Simulation summary

We ran r²SCAN on the (Hᵢ + Oᵢ) complex in monoclinic HfO₂ (overall spin moment 1 μB when the defect charge is -2, 0 μB when it is -3, metastable arrangement when it is -3) (remark: one charge is never the lowest (negative U); the pair isn't bound at some charges; the carrier changes its orbital on the way; one vibration describes it poorly; the host also self-traps holes; from an extrapolated curve; such barriers missed their lab check, and real ones can be far lower) and found that its Marcus capture barrier (hole capture at charge -3) is 0.01 eV.
We ran DD-r²SCAN on V_Hf in ordered Hf₀.₅Zr₀.₅O₂ [Pc] (overall spin moment 0 μB when the defect charge is 0, 1 μB when it is -1) (remark: the same atoms are lower as another defect; a lower electronic state was found; the carrier changes its orbital on the way; one vibration describes it poorly; such barriers missed their lab check, and real ones can be far lower) and found that its Marcus capture barrier (electron capture at charge 0) is 0.11 eV.
We ran r²SCAN on the (Mg_Al + Hᵢ) complex in wurtzite AlN [P6₃mc] (overall spin moment 1 μB when the defect charge is +1, 0 μB when it is 0) (remark: one charge would lose its carrier to a band; from an extrapolated curve; such barriers missed their lab check, and real ones can be far lower) and found that its Marcus capture barrier (hole capture at charge 0) is 0.21 eV.
We ran r²SCAN on Fe_Mg in B1 MgO (overall spin moment 5 μB when the defect charge is +1, 4 μB when it is 0) (remark: the carrier changes its orbital on the way; such barriers missed their lab check, and real ones can be far lower) and found that its Marcus capture barrier (electron capture at charge +1) is 0.91 eV, its classical capture barrier from the configuration-coordinate curves (hole capture at charge 0) is 0.47 eV and its Marcus capture barrier (hole capture at charge 0) is 0.42 eV.
When Au on Zn's site in zinc-blende ZnSe [F-43m] (net spin 1 μB at charge 0 and 0 μB at charge -1) is calculated with HISS (remark: such barriers missed their lab check, and real ones can be far lower), the Marcus capture barrier (hole capture at charge -1) is 0.35 eV.
When Ti_B in zincblende BN (overall spin moment 0 μB when the defect charge is +1, 1 μB when it is 0) is calculated with r²SCAN (remark: such barriers missed their lab check, and real ones can be far lower), the Marcus capture barrier (electron capture at charge +1) is 1.27 eV.
We ran HSE06 on vanadium (V, which isn't a vacancy) on Ga's site in zinc-blende GaSb [F-43m] (net spin 2 μB at charge 0 and 3 μB at charge -1) (remark: such barriers missed their lab check, and real ones can be far lower) and found that its Marcus capture barrier (electron capture at charge 0) is 0.03 eV, its classical capture barrier from the configuration-coordinate curves (hole capture at charge -1) is 0.30 eV and its Marcus capture barrier (hole capture at charge -1) is 0.27 eV.
We ran HISS on Rh_Ga in zincblende GaAs [F4̄3m] (overall spin moment 1 μB when the defect charge is +1, 2 μB when it is 0) (remark: the spin is unsure; such barriers missed their lab check, and real ones can be far lower) and found that its Marcus capture barrier (electron capture at charge +1) is 2.17 eV and its Marcus capture barrier (hole capture at charge 0) is 0.06 eV.
We ran HISS on a Cu substitutional on B in zincblende BAs (net spin 2 μB at charge 0 and 1 μB at charge -1) (remark: the spin is unsure; such barriers missed their lab check, and real ones can be far lower) and found that its Marcus capture barrier (hole capture at charge -1) is 0.29 eV.
We ran HISS on Ir_Ti in tetragonal SrTiO₃ (overall spin moment 3 μB when the defect charge is +2, 2 μB when it is +1) (remark: depends on the cell's size; may include a distortion of the host itself; such barriers missed their lab check, and real ones can be far lower) and found that its Marcus capture barrier (electron capture at charge +2) is 0.66 eV, its classical capture barrier from the configuration-coordinate curves (hole capture at charge +1) is 0.09 eV and its Marcus capture barrier (hole capture at charge +1) is 0.07 eV.
When Hf on Ga's site next to a vacancy of Ga in beta-Ga2O3 [C2/m] (on the Ga site with 4 O neighbours at a mean 1.84 Å and the Ga site with 4 O neighbours at a mean 1.84 Å, net spin 2 μB at charge 0 and 1 μB at charge -1) is calculated with DD-r²SCAN (remark: it has rearranged away from the named sites; one charge is never the lowest (negative U); the host also self-traps holes; such barriers missed their lab check, and real ones can be far lower), the Marcus capture barrier (hole capture at charge -1) is 0.34 eV.
When Si_Y in bixbyite Y₂O₃ (Y site in a shell of 6 O, mean radius 2.28 Å, charge states -1 and -2 with net moments of 0 μB and 1 μB respectively, the -2 state being metastable) is calculated with r²SCAN (remark: it has rearranged away from the named sites; one charge would lose its carrier to a band; from an extrapolated curve; such barriers missed their lab check, and real ones can be far lower), the Marcus capture barrier (electron capture at charge -1) is 0.35 eV.
When Cl on C's site next to interstitial F in 4H-SiC [P63mc] (on the quasi-cubic site of C, net spin 0 μB at charge +2 and 1 μB at charge +1) is calculated with HSE06 (remark: other motions may carry the capture; the carrier moves to other atoms on the way, and a lower barrier may exist; such barriers missed their lab check, and real ones can be far lower), the Marcus capture barrier (electron capture at charge +2) is 0.08 eV.
When Co_Si in Si₂N₂O [Cmc2₁] (overall spin moment 6 μB when the defect charge is +1, 5 μB when it is 0) is calculated with HSE06 (remark: from an extrapolated curve; such barriers missed their lab check, and real ones can be far lower), the Marcus capture barrier (hole capture at charge 0) is 0.11 eV.
We ran DD-r²SCAN on P_O in wurtzite ZnO (overall spin moment 1 μB when the defect charge is +4, 0 μB when it is +3) (remark: it has rearranged away from the named sites; one charge is never the lowest (negative U); the same atoms are lower as another defect; an unsure charge correction; one vibration describes it poorly; such barriers missed their lab check, and real ones can be far lower) and found that its Marcus capture barrier (electron capture at charge +4) is 0.14 eV, its classical capture barrier from the configuration-coordinate curves (hole capture at charge +3) is 0.02 eV and its Marcus capture barrier (hole capture at charge +3) is 0.01 eV.
We ran HISS on Te_O in cubic In₂O₃ (overall spin moment 0 μB when the defect charge is +6, 1 μB when it is +5, metastable arrangement when it is +6) (remark: it has rearranged away from the named sites; a lower state was found; one charge is never the lowest (negative U); an unsure charge correction; one vibration describes it poorly; the host also self-traps holes; from an extrapolated curve; such barriers missed their lab check, and real ones can be far lower) and found that its Marcus capture barrier (hole capture at charge +5) is 0.00 eV.